low-density a-InGaZnO₄ (ρ = 5.53 g/cm³), O atom (bonded to 2 In and 1 Zn; 2.84 Å from the defect) at interstitial H (charge +1; as a hydroxyl; nearest metals Ga at 2.3 Å, Zn at 2.6 Å, Zn at 2.7 Å, Ga at 2.9 Å and In at 3.1 Å) | HSE06 on r²SCAN geometries (remark: such values missed their lab check; a learned potential made the glass) | ¹⁷O QCC (C_Q) 5.10 MHz
amorphous multicomponent oxide with In, Ga and Zn cations in a mole ratio of 1:4:1, O atom (bonded to 1 Ga and 3 Zn; 3.34 Å from the defect) at an O vacancy (charge 0; the missing O was bonded to 3 Ga; nearest metals Ga at 1.5 Å, Ga at 1.7 Å, Ga at 2.3 Å, Ga at 3.1 Å and Zn at 3.1 Å) | DFT (r2SCAN) (remark: such values missed their lab check; a learned potential made the glass; the sign means little, as η is near 1) | ¹⁷O QCC (C_Q) -2.97 MHz | quadrupole asymmetry parameter η 0.98
amorphous In-Zn oxide (In:Zn = 1:3), O atom (bonded to 1 In and 3 Zn; 2.94 Å from the defect) at an O vacancy holding one H (charge -1; as H on metal; the missing O was bonded to 3 In and 1 Zn; nearest metals In at 1.7 Å, Zn at 2.0 Å, Zn at 2.2 Å, Zn at 2.7 Å and Zn at 3.0 Å) | LAK on r²SCAN geometries (remark: such values missed their lab check; a learned potential made the glass; it may ionize in a larger cell; metals trap two of the electrons, and in HSE06 such forms are almost never as stable as charge +1) | ¹⁷O QCC (C_Q) 3.89 MHz
amorphous In-Zn oxide (In:Zn = 1:1), O atom (bonded to 1 In and 3 Zn at 1.92 to 2.16 Å), defect-free, quenched sample 1 | LAK on r²SCAN geometries (remark: such values missed their lab check; a learned potential made the glass) | ¹⁷O QCC (C_Q) 2.20 MHz
amorphous multicomponent oxide with In, Ga and Zn cations in a mole ratio of 3:1:1, O atom (bonded to 4 In at 2.14 to 2.28 Å), undefected host, quenched structure no. 2 | LAK on r²SCAN geometries (remark: such values missed their lab check; a learned potential made the glass) | ¹⁷O QCC (C_Q) 2.13 MHz
amorphous InZnO_x (In/Zn = 1/2), O atom (bonded to 2 In and 2 Zn; 2.81 Å from the defect) at interstitial H (charge +1; as a hydroxyl; nearest metals Zn at 2.4 Å, Zn at 2.6 Å, Zn at 2.6 Å, In at 2.7 Å and In at 2.8 Å) | DFT (r2SCAN) (remark: such values missed their lab check; a learned potential made the glass) | ¹⁷O QCC (C_Q) 2.26 MHz | quadrupole asymmetry parameter η 0.11
amorphous In2O3, O atom (bonded to 4 In; 3.61 Å from the defect) at an O vacancy (charge +2; the missing O was bonded to 4 In; nearest metals In at 2.2 Å, In at 2.3 Å, In at 2.3 Å, In at 2.7 Å and In at 3.6 Å) | LAK on r²SCAN geometries (remark: such values missed their lab check; a learned potential made the glass; includes a lasting rearrangement of the glass) | ¹⁷O QCC (C_Q) 1.92 MHz
amorphous multicomponent oxide with In, Ga and Zn cations in a mole ratio of 10:1:1, O atom (bonded to 4 In; 3.58 Å from the defect) at interstitial H (charge -1; as a hydroxyl; nearest metals In at 2.6 Å, In at 2.6 Å, In at 2.6 Å, In at 2.7 Å and In at 3.4 Å) | DFT (r2SCAN) (remark: such values missed their lab check; a learned potential made the glass; it may ionize in a larger cell; metals trap two of the electrons, and in HSE06 such forms are almost never as stable as charge +1) | ¹⁷O QCC (C_Q) 3.66 MHz | quadrupole asymmetry parameter η 0.36
amorphous In-Ga oxide (In:Ga = 3:1), O atom (bonded to 3 In and 1 Ga; 2.73 Å from the defect) at an O vacancy holding one H (charge -1; as H on metal; the missing O was bonded to 3 In and 1 Ga; nearest metals In at 2.1 Å, Ga at 2.2 Å, In at 2.5 Å, In at 2.7 Å and In at 3.7 Å) | HSE06 on r²SCAN geometries (remark: such values missed their lab check; a learned potential made the glass; it may ionize in a larger cell; metals trap two of the electrons, and in HSE06 such forms are almost never as stable as charge +1) | ¹⁷O QCC (C_Q) 0.97 MHz
amorphous multicomponent oxide with In, Ga and Zn cations in a mole ratio of 3:2:1, O atom (bonded to 2 In, 1 Ga and 1 Zn; 3.71 Å from the defect) at interstitial H (charge -1; as a hydroxyl; nearest metals Zn at 2.5 Å, Ga at 2.5 Å, In at 2.7 Å, In at 2.8 Å and Ga at 3.0 Å) | HSE06 on r²SCAN geometries (remark: such values missed their lab check; a learned potential made the glass; metals trap two of the electrons, and in HSE06 such forms are almost never as stable as charge +1) | ¹⁷O QCC (C_Q) -2.81 MHz
amorphous multicomponent oxide with In, Ga and Zn cations in a mole ratio of 1:1:2, O atom (of a hydroxyl; neighbours Zn at 1.96 Å (which has 3 O), Zn at 1.96 Å (4 O), In at 2.44 Å (6 O); H at 0.997 Å; 1.0 Å from the defect) at an O vacancy holding two H (charge +2; as one H on metal and a hydroxyl; the missing O was bonded to 1 In and 3 Zn; nearest metals Zn at 2.0 Å, Zn at 2.0 Å, In at 2.1 Å, Zn at 2.4 Å and Zn at 3.6 Å) | LAK on r²SCAN geometries (remark: such values missed their lab check; a learned potential made the glass) | ¹⁷O QCC (C_Q) -4.22 MHz | quadrupole asymmetry parameter η 0.13
amorphous multicomponent oxide with In, Ga and Zn cations in a mole ratio of 4:2:3, O atom (bonded to 2 In and 2 Zn; 3.14 Å from the defect) at an O vacancy holding two H (charge 0; as two H on metals; the missing O was bonded to 3 In; nearest metals In at 1.9 Å, In at 2.2 Å, In at 2.3 Å, Zn at 2.9 Å and Zn at 3.2 Å) | LAK on r²SCAN geometries (remark: such values missed their lab check; a learned potential made the glass) | ¹⁷O QCC (C_Q) 1.77 MHz
amorphous multicomponent oxide with In, Ga and Zn cations in a mole ratio of 1:3:6, O atom (bonded to 4 Zn; 2.92 Å from the defect) at interstitial H (charge -1; as H on metal; nearest metals Zn at 1.6 Å, Zn at 1.7 Å, Ga at 2.3 Å, Zn at 2.9 Å and Zn at 3.0 Å) | LAK on r²SCAN geometries (remark: such values missed their lab check; a learned potential made the glass; usually not the lowest form at this charge) | ¹⁷O QCC (C_Q) -1.34 MHz
amorphous GaZnO_x (Ga/Zn = 5/1), O atom (bonded to 1 Ga and 2 Zn; to 1 Ga and 3 Zn without the defect; 1.74 Å from the defect) at an O vacancy holding two H (charge +2; as one H on metal and a hydroxyl; the missing O was bonded to 2 Ga and 2 Zn; nearest metals Ga at 1.8 Å, Zn at 2.2 Å, Ga at 2.3 Å, Zn at 2.5 Å and Ga at 3.2 Å) | DFT (r2SCAN) (remark: such values missed their lab check; a learned potential made the glass; the sign means little, as η is near 1) | ¹⁷O QCC (C_Q) -2.85 MHz | quadrupole asymmetry parameter η 0.96
amorphous multicomponent oxide with In, Ga and Zn cations in a mole ratio of 1:3:2, O atom (bonded to 2 Ga and 2 Zn; 3.59 Å from the defect) at an O vacancy (charge 0; the missing O was bonded to 2 In and 1 Ga; nearest metals In at 1.6 Å, Ga at 1.9 Å, In at 2.0 Å, Ga at 3.2 Å and Ga at 3.2 Å) | LAK on r²SCAN geometries (remark: such values missed their lab check; a learned potential made the glass) | ¹⁷O QCC (C_Q) -2.04 MHz
amorphous multicomponent oxide with In, Ga and Zn cations in a mole ratio of 2:1:1, O atom (bonded to 1 In, 1 Ga and 1 Zn at 1.79 to 2.08 Å), undefected host, quenched structure no. 5 | DFT (r2SCAN) (remark: such values missed their lab check; a learned potential made the glass) | ¹⁷O QCC (C_Q) 4.55 MHz | quadrupole asymmetry parameter η 0.48